First-principles data

| crystal | case | theory | remark | infrared intensity I⊥ (per cell, field perpendicular to the surface plane) [km/mol] |
|---|---|---|---|---|
| a-SiO₂ surface at a coverage of 4.1 OH/nm² | band of the rock of CH2 bonded to C and N (mixed with the rock of CH3 bonded to C; rock of CH3 bonded to N; the higher in wavenumber of 2 such; one mode per cell) at the reacting site after the step O-H* + Hf(NEtMe)4 → O-Hf(NEtMe)3* + HNEtMe, 1.5 nm² per periodic cell | rev-vdW-DF2 | not checked against measurements; one small patch, and a learned potential made the glass; the product may have lower forms | 2.2 |
| Si(100)-(2×1):H with one H bonded to each Si of every dimer | band of the umbrella of CH3 bonded to N (3 modes per cell) at the reacting site after the step Si-H* + Hf(NEtMe)4 → Si-Hf(NEtMe)3* + HNEtMe, 1.2 nm² per periodic cell | rev-vdW-DF2 | not checked against measurements; the product may have lower forms | 0.2 |
| NH₂/NH-terminated β-Si₃N₄(0001) (6.0 NH₂ nm⁻², 6.0 NH nm⁻²) | band of the rock of NH2 bonded to Si (the highest in wavenumber of 3 such; one mode per cell) at the reacting site after the step N-H* + Hf(NEtMe)4 → N-Hf(NEtMe)3* + HNEtMe, 1.5 nm² per periodic cell | rev-vdW-DF2 | not checked against measurements; the product may have lower forms | 1.4 |